Simulation summary

Compound  Case  Method  Remark  Result
bare Mo(110)  reaction MoF6 → MoF5* + F* at a full inhibitor layer of butanal (bound by butanal → C4H7O* + ½ H2; 5.9 per nm²), 1.54 nm² cell  rev-vdW-DF2//r2SCAN+rVV10  not checked against measurements; from a constrained structure, not a true saddle; the inhibitors move aside, over an unknown barrier; the top may be a constrained point on the way into the layer  transition-state energy (relative to the separated reactants) 0.31 eV; shift of the transition-state energy by the inhibitor (inhibited less uninhibited surface, each at its best site) 2.86 eV
O-terminated TiN(111) with 1 ML O on the sites of the next N layer and H on 1/3 of the O atoms  reaction O-H* + MoO2(acac)2 → O-MoO2(acac)* + Hacac (MoO2(acac)2 = bis(acetylacetonato)dioxomolybdenum), 1.62 nm² cell  optB88-vdW//r2SCAN+rVV10  not checked against measurements; a structure isn't fully relaxed; other bonds change too  reaction energy (from the separated reactants to the adsorbed products) -1.37 eV; desorption energy of the gaseous product 1.26 eV
Si(100)-(2×1), with one Cl on each dimer atom versus amorphous SiO2 with 4.1 OH per nm²  initial uptake of SnCl4 with no inhibitor, precursor at 10 Pa  transition-state theory on optB88-vdW//r2SCAN+rVV10 (no better than guessing on published processes)  r2SCAN+rVV10 missed its lab check on sticking probabilities; first steps on ideal surfaces, not a film's selectivity; one patch of a glass that a learned potential made; the limits are for a further step that takes 1 s or no time; the slab has a lower form; this approach missed its lab check on selectivity; uptake on Cl-terminated Si is rough; uptake on SiO2 may be too low  lower limit of log10 of the uptake rate on Cl-terminated Si over that on SiO2 (250 °C) -22.1; lower limit of log10 of the uptake rate on Cl-terminated Si over that on SiO2 (400 °C) -19.9; lower limit of log10 of the uptake rate on Cl-terminated Si over that on SiO2 (550 °C) -18.5; upper limit of log10 of the uptake rate on Cl-terminated Si over that on SiO2 (250 °C) -12.6; upper limit of log10 of the uptake rate on Cl-terminated Si over that on SiO2 (400 °C) -9.6; upper limit of log10 of the uptake rate on Cl-terminated Si over that on SiO2 (550 °C) -7.6
Cu(100) (clean surface)  reaction [C6H5N]H* + Hf(NMe2)4 → [C6H5N]Hf(NMe2)3* + HNMe2 (Hf(NMe2)4 = tetrakis(dimethylamido)hafnium) at a full inhibitor layer of aniline (bound by aniline → C6H6N* + ½ H2; 3.9 per nm²), less one molecule per cell,, 1.01 nm² cell, gas at 10 Pa  transition-state theory on rev-vdW-DF2//r2SCAN+rVV10  not checked against measurements; with estimated vibrations  log10 of the rate constant of the reaction from the adsorbed state in s⁻¹ (250 °C) -2.7